First-principles data

Task: estimate the r2SCAN+rVV10 result for the (100) surface of Y2SnTe4 in C2/m (ending in half a plane of Sn over Te, from the bulk band edges).
Answer: electron affinity 3.97 eV

Q: What does r2SCAN+rVV10 give for a TlPbI$_3$(011) slab in No. 63 (I termination above I and I, from the bulk band edges)?
A: The electron affinity is 3.93 eV.

Q: What does r²SCAN give for a CaMn$_2$P$_2$(0001) slab in No. 164 (a half-occupied layer of Ca termination above P, from the bulk band edges) (remark: The ionisation energy lies outside the usual range, so it may be wrong)?
A: The electron affinity is 0.77 eV.

Q: What does r²SCAN give for a (100) slab of Cu2BiYO2S2 in P4mm (top layer BiCuOS, then YCuOS, from the bulk band edges)?
A: The electron affinity is 3.48 eV.

Q: What does HSE06 give for a C$_4$H$_8$CuN$_4$O$_8$(100) slab in No. 15 (H termination above CN, from the bulk band edges)?
A: The electron affinity is 3.06 eV.

Task: estimate the HSE06 result for an ordered Ge$_{0.4375}$Si$_{0.5625}$(10$\bar{4}$) slab in No. 1 (Ge$_3$Si$_5$ termination above Ge$_4$Si$_4$, from the bulk band edges).
Answer: electron affinity 4.04 eV

Task: estimate the r²SCAN result for a Ba$_3$Bi$_2$(PO$_4$)$_4$(100) slab in No. 15 (a half-occupied layer of Ba termination above O, from the bulk band edges).
Answer: electron affinity 0.37 eV

Task: estimate the r2SCAN+rVV10 result for a SrCa$_2$P$_2$(10$\bar{1}$1) slab in No. 164 (Ca termination above P, from the bulk band edges).
Answer: electron affinity 1.49 eV